Calculated properties

We ran r2SCAN meta-GGA on ZrTi3Si3Ge (space group Pm) and found that its DOS near EF (about ±0.2 eV) is 0.260 states/eV per atom. When NaCrN2 (space group I-42d, #122) (+0.8% biaxial strain in the (001) plane) is calculated with AM05, the DOS near EF (about ±0.2 eV) is 0.474 states/eV per atom, the spin polarization near EF is 21.11 % and the maximum atom-resolved spin moment is 0.876 Bohr magnetons. We ran DFT (PBE) on Co2HfGa2 (space group I4/mmm, #139) (+2% uniaxial strain along [001]) and found that its DOS near EF (about ±0.2 eV) is 0.586 states/eV per atom. When Ni2InSb (space group Immm, #71) is calculated with DFT (PBE), the DOS near EF (about ±0.2 eV) is 0.555 states/eV per atom and the mean Fermi speed is 4.817 10⁵ m/s. When a 2D sheet of chromium ditelluride (CrTe2) is calculated with PW91 (remark: not the ground state), the DOS near EF (about ±0.2 eV) is 0.661 states/eV per atom, the spin polarization near EF is 70.71 % and the maximum atom-resolved spin moment is 2.629 Bohr magnetons. We ran PBE+D3(BJ) on GeSnPSb (space group R3m, #160) and found that its DOS near EF (about ±0.2 eV) is 0.273 states/eV per atom and its mean Fermi speed is 5.491 10⁵ m/s. When theta-CuGa2 is calculated with vdW-DF-cx, the DOS near EF (about ±0.2 eV) is 0.266 states/eV per atom and the mean Fermi speed is 10.82 10⁵ m/s. We ran AM05 on chromium nitride (CrN) (space group P6_3/mmc, #194) (on the lattice of MoN) and found that its DOS near EF (about ±0.2 eV) is 0.958 states/eV per atom, its mean Fermi speed is 2.854 10⁵ m/s, its spin polarization near EF is 16.80 % and its maximum atom-resolved spin moment is 0.476 Bohr magnetons. Experimentally, unstrained CrN (phase not stated) has an ordered moment of 2.36 μB (for Cr, 4.2 K, low-temperature distorted phase, neutron diffraction).